Computed values

[RPBE//r2SCAN+rVV10] ZrO₂(1̄11) (monoclinic, fluorinated surface, 18.0 F/nm²), reaction Zr(acnac)2* + 2 F* → Zr vacancy + ZrF2(acnac)2(g) (acnac = 4-iminopent-2-en-2-olate) at a top Zr atom (originally bonded to 6 F; already out on the surface, 6.4 Å from its lattice site), reconstructed surface, 1.33 nm² cell (remark: not checked against measurements; includes a rearrangement of the surface; the surface has many rebuilt forms, and lower ones may exist; the surface is metastable, as it has a lower form): desorption energy of the etch product = 0.57 eV
[ωB97M-V//r2SCAN+rVV10] amorphous ZrF₄ model, reaction Zr(py)2* + 4 F* → Zr vacancy + ZrF4(py)2(g) (py = pyridine) at a top Zr atom (originally bonded to 6 F), simulation cell with a 1.39 nm² cross-section parallel to the surface (remark: not checked against measurements; one site of one small amorphous model): desorption energy of the etch product = 3.97 eV
[HSE06-D3(BJ)//r2SCAN+rVV10] surface-chlorinated monoclinic HfO₂(1̄11) (Cl coverage: 9.2 atoms/nm²), reaction Hf(SCH3)4* → Hf vacancy + Hf(SCH3)4(g) at a top Hf atom (originally bonded to 4 O and 3 Cl), simulation cell with a 1.31 nm² cross-section parallel to the surface (remark: not checked against measurements; includes the strain of a crowded layer; may include a rearrangement of the surface): desorption energy of the etch product = 3.64 eV
[rev-vdW-DF2//r2SCAN+rVV10] fivefold-coordinated site on FeF₃(011̄2), reaction FeCl3* → Fe vacancy + FeCl3(g) at a top Fe atom (originally bonded to 5 F), simulation cell with a 1.33 nm² cross-section parallel to the surface (remark: not checked against measurements; a state may be metastable): desorption energy of the etch product = 2.04 eV
[RPBE//r2SCAN+rVV10] ZnF₂(110) with an extra ZnF₂ formula unit, reaction Zn(HCOO)* + F* → ZnF(HCOO)(g) at the added Zn atom (originally bonded to 5 F), simulation cell with a 1.65 nm² cross-section parallel to the surface (remark: not checked against measurements): desorption energy of the etch product = 0.97 eV
[RPBE//r2SCAN+rVV10] (101̄0)-oriented LaCl₃ surface, reaction La(CH3COO)2* + Cl* → La vacancy + LaCl(CH3COO)2(g) at a top La atom (originally bonded to 8 Cl), simulation cell with a 1.96 nm² cross-section parallel to the surface (remark: not checked against measurements): desorption energy of the etch product = 2.01 eV
[ωB97M-V//r2SCAN+rVV10] CoCl₂(101̄4) with an extra CoCl₂ formula unit, reaction Co(HCOO)2* → Co(HCOO)2(g) at the added Co atom (originally bonded to 4 Cl), simulation cell with a 1.49 nm² cross-section parallel to the surface (remark: not checked against measurements): desorption energy of the etch product = 2.10 eV
[RPBE//r2SCAN+rVV10] fivefold-coordinated site on GaF₃(011̄2), reaction Ga(dmae)* + 2 F* → Ga vacancy + GaF2(dmae)(g) (dmae = 2-dimethylaminoethoxide) at a top Ga atom (originally bonded to 5 F), simulation cell with a 2.01 nm² cross-section parallel to the surface (remark: not checked against measurements): desorption energy of the etch product = 1.60 eV
[r2SCAN+rVV10] (110) surface of α-PdCl₂, reaction Pd(en)* + 2 Cl* → Pd vacancy + PdCl2(en)(g) (en = ethylenediamine) at a top Pd atom (originally bonded to 4 Cl), simulation cell with a 1.55 nm² cross-section parallel to the surface (remark: not checked against measurements): desorption energy of the etch product = 3.66 eV
[r2SCAN+rVV10] (111)-oriented SrF₂ surface, reaction Sr(NMe2)2* → Sr vacancy + Sr(NMe2)2(g) at a top Sr atom (originally bonded to 7 F), simulation cell with a 1.29 nm² cross-section parallel to the surface (remark: not checked against measurements): desorption energy of the etch product = 5.77 eV
[ωB97M-V//r2SCAN+rVV10] (1̄11)-oriented β-ZrF₄ surface, reaction Zr(NMe2)2* + 2 F* → Zr vacancy + ZrF2(NMe2)2(g) at a top Zr atom (originally bonded to 6 F), simulation cell with a 1.80 nm² cross-section parallel to the surface (remark: not checked against measurements; a state may be metastable): desorption energy of the etch product = 3.05 eV
[ωB97M-V//r2SCAN+rVV10] ScF₃(100) surface at a six-coordinate site, reaction Sc(PMe3)2* + 3 F* → Sc vacancy + ScF3(PMe3)2(g) at a top Sc atom (originally bonded to 6 F), simulation cell with a 1.62 nm² cross-section parallel to the surface (remark: not checked against measurements; a state may be metastable; includes a rearrangement of the surface; the vacancy's form may be peculiar to r2SCAN+rVV10): desorption energy of the etch product = 3.66 eV